Simulation summary

When MgBeGeTe4 (space group I-4) is calculated with hybrid DFT (HSE06), the calculated density is 4.822 g/cm³, the mean nearest-neighbour (NN) spacing is 2.529 Å, the lattice constant a is 6.106 Å, the unit-cell edge length c is 11.38 Å and the mean bond length between the Mg site and its 4 nearest neighbours is 2.811 Å.
When AgScSSe (space group R3m) is calculated with RPA@r²SCAN, the E_form is -1.4 eV per atom.
We ran DFT (r2SCAN) on the potassium lithium zinc selenide KLiZnSe2 (space group I-4m2) and found that its calculated density is 3.855 g/cm³, its mean nearest-neighbour (NN) spacing is 2.714 Å, its lattice constant a is 4.101 Å, its unit-cell edge length c is 13.80 Å and its mean bond length between the Se site and its 4 nearest neighbours is 2.512 Å.
We ran HISS on the iron thallium germanide Fe6TlGe (space group P4/mmm) (remark: doubtful: it relaxed to a cell whose proportions differ from the given one's by over 8%) and found that its calculated band gap is 0.0 eV.
We ran HSE12s on the magnesium beryllium lead arsenide MgBePb2As4 (space group I-4) and found that its calculated band gap is 0.4 eV.
We ran DFT (r2SCAN) on Ba4SeTe3 (space group Cmmm) (on the lattice of Pb4SeTe3) and found that its calculated band gap is 1.4 eV.
When the molybdenum gallium carbide Mo2GaC (space group C2/m) is calculated with hybrid DFT (HSE06) (remark: without LO-TO splitting), the maximum zone-center phonon frequency (no LO-TO splitting) is 648 1/cm.
When LiH (lithium hydride) (space group R3m) (biaxially strained by -4.5% in the (0001) plane) is calculated with DFT (r2SCAN), the static ε_r is 11. When unstrained LiH (Fm-3m) is measured, the static permittivity is 13.2 (298 K, lithium-6 isotope).